crystal & system & method & remark & result \\
\hline
gaseous ZnMe(NC4H8) & name: methyl(pyrrolidino)zinc & G0W0@ωB97X-D3(BJ)//ωB97X-D3(BJ) & not checked against measurements & electron binding energy of occupied level 2, numbered downward from the highest with degenerate levels taken together 10.2 eV; electron binding energy of occupied level 3, numbered downward from the highest with degenerate levels taken together 11.4 eV; electron binding energy of occupied level 4, numbered downward from the highest with degenerate levels taken together 11.5 eV; electron binding energy of occupied level 5, numbered downward from the highest with degenerate levels taken together 11.9 eV; electron binding energy of occupied level 6, numbered downward from the highest with degenerate levels taken together 12.1 eV; electron binding energy of occupied level 7, numbered downward from the highest with degenerate levels taken together 12.7 eV \\
a-InGaO (In:Ga = 2:1) & O atom (bonded to 3 In; 2.59 Å from the defect) at an O vacancy holding two H (charge 0; as two H on metals; the missing O was bonded to 1 In and 2 Ga; nearest metals Ga at 2.0 Å, Ga at 2.1 Å, In at 2.4 Å, In at 2.9 Å and Ga at 3.6 Å) & LAK on r²SCAN geometries & such values missed their lab check; a learned potential made the glass & NQCC C_Q for ¹⁷O 5.50 MHz \\